{"compound": "LiMgP", "space_group": "P-43m", "method": "DD-r²SCANH", "excess of the least direct gap over the band gap by DD-r2SCANH [eV]": 0.00}
{"compound": "AlGeSe", "space_group": "R-3m", "method": "DD-r²SCANH with spin-orbit coupling", "excess of the least direct gap over the band gap by DD-r2SCANH [eV]": 0.14}
{"compound": "BaGa2Se4", "space_group": "I422", "method": "DD-r²SCANH with spin-orbit coupling", "excess of the least direct gap over the band gap by DD-r2SCANH [eV]": 0.41}
{"compound": "Sr2Si(CN2)4", "space_group": "I-4", "method": "DD-r²SCANH with spin-orbit coupling", "excess of the least direct gap over the band gap by DD-r2SCANH [eV]": 0.02}
{"compound": "BaSiF6", "space_group": "R-3m", "method": "DD-r²SCANH with spin-orbit coupling", "excess of the least direct gap over the band gap by DD-r2SCANH [eV]": 0.00}
{"compound": "LuAcO3", "space_group": "I4/mcm", "method": "DD-r²SCANH with spin-orbit coupling", "excess of the least direct gap over the band gap by DD-r2SCANH [eV]": 0.00}
{"compound": "LiAlTe2", "space_group": "Cc", "method": "DD-r²SCANH with spin-orbit coupling", "excess of the least direct gap over the band gap by DD-r2SCANH [eV]": 0.05}
{"compound": "BaPbHgF6", "space_group": "Imm2", "method": "DD-r²SCANH with spin-orbit coupling", "excess of the least direct gap over the band gap by DD-r2SCANH [eV]": 0.53}